Computed values

Within PBE, Ga₆TaW (space group C2/m) is found to have an avg. NN distance at the Ta site (12 neighbors) of 2.841 angstrom.